* isolated Al adatom at an W-alloyed B-type step edge on Al(111) (W in alternate edge sites): transition-state theory on RPBE with r²SCAN+rVV10's prefactor (remark: the same calculation in r2SCAN+rVV10 missed its lab check on barriers; the added element's arrangement is assumed; only a scale, as the barrier is under 3 kT) terrace diffusion hop rate per path at 25 °C 1.8e+12 s⁻¹, terrace diffusion hop rate per path at 100 °C 1.9e+12 s⁻¹, terrace diffusion hop rate per path at 250 °C 2e+12 s⁻¹, terrace diffusion hop rate per path at 400 °C 2e+12 s⁻¹
* individual Ag adatom at the Pd(111) B-step with triangular microfacets: transition-state theory on r²SCAN+rVV10 with PBEsol's prefactor (remark: this method missed its lab check on barriers; the slab's magnetism may be an artefact) terrace diffusion hop rate per path at 25 °C 6.7e+10 s⁻¹
* single Cr atom adsorbed at a close-packed step of Rh(100): transition-state theory on PBEsol (remark: the same calculation in r2SCAN+rVV10 missed its lab check on barriers; functionals disagree on its spin) terrace diffusion hop rate per path at 25 °C 0.024 s⁻¹, terrace diffusion hop rate per path at 100 °C 18 s⁻¹, terrace diffusion hop rate per path at 250 °C 34000 s⁻¹, terrace diffusion hop rate per path at 400 °C 2.2e+06 s⁻¹
* a single Cu adatom at a B step (with a triangular microfacet) of Ti(0001): transition-state theory on r²SCAN+rVV10 with PBEsol's prefactor (remark: this method missed its lab check on barriers) terrace diffusion hop rate per path at 25 °C 3.8e+10 s⁻¹, terrace diffusion hop rate per path at 100 °C 8.2e+10 s⁻¹
* single Sb atom adsorbed at a close-packed step of Pt(100): transition-state theory on r²SCAN+rVV10 (remark: this method missed its lab check on barriers; the program warned about an electronic state) terrace diffusion hop rate per path at 25 °C 9.1e-09 s⁻¹, terrace diffusion hop rate per path at 100 °C 0.00012 s⁻¹, terrace diffusion hop rate per path at 250 °C 5.7 s⁻¹, terrace diffusion hop rate per path at 400 °C 2200 s⁻¹
* single Pd atom adsorbed at a close-packed step of Au(100): transition-state theory on r²SCAN+rVV10 (remark: this method missed its lab check on barriers) terrace diffusion hop rate per path at 25 °C 0.00098 s⁻¹, terrace diffusion hop rate per path at 100 °C 1.3 s⁻¹, terrace diffusion hop rate per path at 250 °C 4500 s⁻¹, terrace diffusion hop rate per path at 400 °C 420000 s⁻¹
* individual Pt adatom at the Ir(111) B-step with triangular microfacets: transition-state theory on r²SCAN+rVV10 (remark: this method missed its lab check on barriers; the program warned about an electronic state) terrace diffusion hop rate per path at 25 °C 7.9e+06 s⁻¹, terrace diffusion hop rate per path at 100 °C 9.3e+07 s⁻¹, terrace diffusion hop rate per path at 250 °C 1.5e+09 s⁻¹, terrace diffusion hop rate per path at 400 °C 7.3e+09 s⁻¹
* individual Zr adatom at the Cu(111) B-step with triangular microfacets: transition-state theory on RPBE with r²SCAN+rVV10's prefactor (remark: the same calculation in r2SCAN+rVV10 missed its lab check on barriers; the adatom is metastable, as it's lower once it enters or rearranges the surface; only a scale, as the barrier is under 3 kT) terrace diffusion hop rate per path at 25 °C 6.2e+11 s⁻¹, terrace diffusion hop rate per path at 100 °C 7.8e+11 s⁻¹, terrace diffusion hop rate per path at 250 °C 1e+12 s⁻¹, terrace diffusion hop rate per path at 400 °C 1.2e+12 s⁻¹
* individual Al adatom at the Re(0001) B-step with triangular microfacets: transition-state theory on PBEsol with r²SCAN+rVV10's prefactor (remark: the same calculation in r2SCAN+rVV10 missed its lab check on barriers) terrace diffusion hop rate per path at 25 °C 9.7e+08 s⁻¹, terrace diffusion hop rate per path at 100 °C 5.1e+09 s⁻¹, terrace diffusion hop rate per path at 250 °C 3.4e+10 s⁻¹, terrace diffusion hop rate per path at 400 °C 9.9e+10 s⁻¹
* single adatom of Hf at a step of type A (square microfacet) on Os(0001): transition-state theory on RPBE with r²SCAN+rVV10's prefactor (remark: the same calculation in r2SCAN+rVV10 missed its lab check on barriers) terrace diffusion hop rate per path at 25 °C 560000 s⁻¹, terrace diffusion hop rate per path at 100 °C 1.2e+07 s⁻¹, terrace diffusion hop rate per path at 250 °C 3.7e+08 s⁻¹, terrace diffusion hop rate per path at 400 °C 2.5e+09 s⁻¹
* individual Fe adatom at the Hf(0001) B-step with triangular microfacets: transition-state theory on r²SCAN+rVV10 with PBEsol's prefactor (remark: this method missed its lab check on barriers; the adatom is metastable, as it's lower once it enters or rearranges the surface; functionals disagree on its spin; the slab's magnetism may be an artefact) terrace diffusion hop rate per path at 25 °C 3.5e+11 s⁻¹
* a single Pt adatom at an A step (with a square microfacet) of Ru(0001): transition-state theory on r²SCAN+rVV10 with PBEsol's prefactor (remark: this method missed its lab check on barriers; the slab's magnetism may be an artefact) terrace diffusion hop rate per path at 25 °C 6.3e+06 s⁻¹, terrace diffusion hop rate per path at 100 °C 8e+07 s⁻¹, terrace diffusion hop rate per path at 250 °C 1.5e+09 s⁻¹, terrace diffusion hop rate per path at 400 °C 7.3e+09 s⁻¹
* individual Pt adatom at the Co(0001) B-step with triangular microfacets: transition-state theory on RPBE (remark: the same calculation in r2SCAN+rVV10 missed its lab check on barriers; the adatom is metastable, as it's lower once it enters or rearranges the surface; only a scale, as the barrier is under 3 kT) terrace diffusion hop rate per path at 250 °C 1.1e+11 s⁻¹, terrace diffusion hop rate per path at 400 °C 2.1e+11 s⁻¹
* single adatom of Pd at a step of type A (square microfacet) on Ag(111): transition-state theory on r²SCAN+rVV10 (remark: this method missed its lab check on barriers; only a scale, as the barrier is under 3 kT) terrace diffusion hop rate per path at 25 °C 1.4e+11 s⁻¹, terrace diffusion hop rate per path at 100 °C 2.4e+11 s⁻¹, terrace diffusion hop rate per path at 250 °C 4.3e+11 s⁻¹, terrace diffusion hop rate per path at 400 °C 6.1e+11 s⁻¹